First-principles data

Ba6Hf5TiO18 (space group Amm2), (010) surface / r²SCAN / surface energy 1.42 J/m2
Sc5Hf6N12 (space group C2/m) / r²SCAN / bulk modulus 221 GPa
LiBC (space group P-6m2, #187) / r2SCAN+rVV10 / density 2.16 g/cm³ / energy above competing phases 19 meV/atom / cohesive energy 5.64 eV/atom / states at Fermi level 0.04 per eV per atom
antiperovskite La₃SnN / r²SCAN / mean surface energy of the equilibrium shape 0.88 J/m² / share of the equilibrium shape on its main form of face 41 % / flatness of the equilibrium shape 1 / elongation of the equilibrium shape 1 / sphericity of the equilibrium shape 0.96 / formation energy of a 5 nm particle -0.962 eV per atom
silver mercury tin telluride Ag₂HgSnTe₄ (space group P3m1, #156) / r2SCAN+rVV10 (remark: with most of the surface rearranged) / elongation of the equilibrium shape 1
Na₃Y₄AgSe₆S₂ (space group R-3m, #166) / r²SCAN / net magnetic moment 0.00 μB/atom
Li2HfN2 (space group P-3m1), neutral N vacancy / r2SCAN with the RPA's correction / energy of a vacancy of N with the RPA's correction 4.77 eV
(NH₄)₂ThW₆(S₂)₆(S₆)S₂Br₁₄ (space group R-3, #148) / HSE06+D3 / computed band gap 3.09 eV
TiFeSi (space group Ima2), no spin / r2SCAN+rVV10 / formation energy -0.60 eV/atom
intermetallic LiTa₃Os₄(101) surface (space group I4₁/amd, #141) / r²SCAN / work function 4.11 eV
HfSiSe (space group P4/nmm, #129) / r²SCAN / bulk modulus 50 GPa
cesium magnesium iodide Cs₃MgI₅ (space group I4/mcm, #140) / r2SCAN+rVV10 / net magnetic moment 0.00 μB/atom